We ran DFT-r2SCAN on Zn3Ca (space group Cmcm, #63) and found that its cell volume per atom is 19.5 Å3/atom.
We ran DFT-r2SCAN on AuAgO2 (space group P21/c, #14) and found that its cell volume per atom is 14.5 Å3/atom.
We ran DFT-r2SCAN on DyKO2 (space group R-3m, #166) and found that its cell volume per atom is 16.0 Å3/atom.
We ran DFT-r2SCAN on Zr30Hf6C36N (space group Pm, #6) (ISPIN = 1) and found that its cell volume per atom is 12.9 Å3/atom.
When V2TiO7 (space group Pa-3, #205) is calculated with DFT-HSE06, the cell volume per atom is 15.6 Å3/atom.
When Ti2ZrO6 (space group C2/m, #12) is calculated with DFT-r2SCAN, the cell volume per atom is 11.5 Å3/atom.
We ran r2SCAN+rVV10 on Mg4NiRh (space group I422) and found that its cell volume per atom is 17.4 Å3/atom.
When RbGaSe3 (space group P21/c) is calculated with r2SCAN+rVV10, the cell volume per atom is 30.3 Å3/atom.
When ordered CdTe0.25Se0.75 (space group Pmm2, #25) is calculated with r2SCAN+rVV10, the cell volume per atom is 29.9 Å3/atom.
We ran DFT-r2SCAN on Co2Y5Te2 (space group Cmcm, #63) and found that its cell volume per atom is 25.2 Å3/atom.
We ran DFT-r2SCAN on InHfCu2 (space group P63/mmc, #194) and found that its cell volume per atom is 16.3 Å3/atom.
We ran DFT-r2SCAN on Ba2CuScO4 (space group P4/mmm) and found that its cell volume per atom is 17.0 Å3/atom.